DFT results

Co2NiAg in P4mm, (110) surface, 3.7 Å slab / GAM / theoretical energy gap: 0.00 eV
La10Ag8ZnCu in I4/mmm / hybrid DFT (HSE06) / theoretical energy gap: 0.00 eV
LaAuZn2Si in Imm2, (100) surface, 12.7 Å slab / DFT (r2SCAN) / theoretical energy gap: 0.00 eV
Mn2CoS5O in Cm / HSE12s / theoretical energy gap: 0.00 eV
Mn5Co6Si in Immm, (001) surface, 11.9 Å slab / PBEsol+DMFT / theoretical energy gap: 0.00 eV
Sr3In2As4 in C2/m / hybrid DFT (HSE06) / theoretical energy gap: 0.78 eV
SnTe5, film, in (100) orientation,, thickness ≈ 11 Å, S substituted for the outermost Te / DFT-LDA / theoretical energy gap: 0.00 eV
Ti2Ni2Zn3 in R-3m, (0001) surface, 12.4 Å slab / hybrid DFT (HSE06) / theoretical energy gap: 0.00 eV
Al6AsSb5 in C2 / hybrid DFT (HSE06) / theoretical energy gap: 1.70 eV
ordered W0.4Mo0.6 in I4/mmm / hybrid DFT (HSE06) / theoretical energy gap: 0.00 eV
Ca6Pt2Au in P-31m / r2SCAN+rVV10 / theoretical energy gap: 0.00 eV
MgHg2STe2 in Cm / hybrid DFT (HSE06) / theoretical energy gap: 0.62 eV
Ca3Pd2As4 in C2/m / HSE12s+SOC / theoretical energy gap: 0.00 eV
RuIr4 in I4/m, (110) surface, 12.8 Å slab / hybrid DFT (HSE06) / theoretical energy gap: 0.00 eV
TaNb2CrN2 in P4/nmm, (100) surface, 4.6 Å slab / DFT (r2SCAN) / theoretical energy gap: 0.00 eV
InAlAsSb in Pmmn, (100) surface, 22.5 Å slab / HISS / theoretical energy gap: 0.00 eV
CeCu2Si2, (100) film, about 8 Å thick / PBEsol+SOC / theoretical energy gap: 0.00 eV
ZnInAsTe in R3m, (11-20) surface, 6.4 Å slab / r2SCAN+rVV10 / theoretical energy gap: 0.99 eV
PuBr3-type neodymium bromide, 2D sheet, 2L / HSE06+D3(BJ) / theoretical energy gap: 2.71 eV
Y2SSe2 in C2/m / GW (G₀W₀@r2SCAN) / theoretical energy gap: 2.70 eV
AuAgIn in I4mm, (110) surface, 11.2 Å slab / hybrid DFT (HSE06) / theoretical energy gap: 0.00 eV
LaRhSiN in P4/nmm / hybrid DFT (HSE06) / theoretical energy gap: 0.00 eV
Ti3AlO in Cmcm / DFT (PBEsol) / theoretical energy gap: 0.00 eV
KNaC2 in Pnma, (010) surface, 5.4 Å film / SCAN+rVV10 / theoretical energy gap: 3.66 eV